Within rVV10, a neutral Nb vacancy in NbS2F2 [P-1] (30-atom cell, from the pure elements) is found to have an energy of formation of 5.2 eV. Within HSE06 hybrid DFT, neutral Va_S (site 3 of 3) in La₃CdAlS₇ [P6₃] (24-atom cell, from the pure elements) is found to have an energy of formation of 3.8 eV. Within r2SCAN meta-GGA, neutral Va_P (site 3 of 4) in ordered GaP₀.₈Sb₀.₂ [Cm] (30-atom cell, from the pure elements) (remark: doubtful) is found to have an energy of formation of 3.7 eV. Within HSE06 hybrid DFT, neutral S_Se in Ga₂SSe₂ [I4₁md] (50-atom cell, from the pure elements) (remark: doubtful: it includes the strain energy of another functional's geometry) is found to have an energy of formation of -0.1 eV. Neutral Va_Ag (12-fold site) in CaAg₄P₂ [Cmmm] (35-atom cell, from the pure elements) was studied in SevenNet-l3i5 (machine-learned potential), where its energy of formation equals 0.2 eV. Within r²SCAN+SOC, neutral Va_Bi in Sc₆RuBi₂ [P-62m] (27-atom cell, from the pure elements) (remark: doubtful: it includes the strain energy of another functional's geometry) is found to have an energy of formation of 3.3 eV. Neutral Sᵢ in Pb₇STe₆ [C2/m] (42-atom cell, from the pure elements) was studied in r2SCAN meta-GGA, where its energy of formation equals 0.9 eV. Within HSE06 hybrid DFT, neutral Va_Au (next to 2 Au, 8 Pd and 2 Sc) in Sc₂Pd₅Au₅ [C2/m] (36-atom cell, from the pure elements) (remark: doubtful: it includes the strain energy of another functional's geometry) is found to have an energy of formation of 1.6 eV.